crystal	space group	functional	remark	enthalpy of formation [eV per atom]
RhAuIn$_4$	P4/mmm	BLYP	doubtful: it includes the strain energy of another functional's geometry	-0.2